Simulation summary

| formula | symmetry | system | method | remark | result |
|---|---|---|---|---|---|
| rutile-type TiO<sub>2</sub> with 1 Sc and 1 P substituted on the Ti sublattice per 16-formula-unit cell | - | lowest arrangement found, stress-free, space group Fmm2, the ideal rutile cell's axes a ≤ b | r²SCAN+rVV10 | not checked against measurements; functionals disagree on whether it's polar; undoped rutile TiO2 comes out much too soft; includes local shifts around the defects | avg. Ti polar shift ∥ a 0.012 Å; mean Ti polar displacement along the b axis 0.012 Å; mean Ti polar displacement ⟨u<sub>c</sub>⟩ 0.000 Å |
| orthorhombic RhSi (rhodium monosilicide) | Pnma | Al dopant on a Rh site (Al<sub>Rh</sub>) | PBEsol on r²SCAN geometries | not checked against measurements | dissolution energy of Al with elemental bulk Al and Rh as reference states 1.75 eV |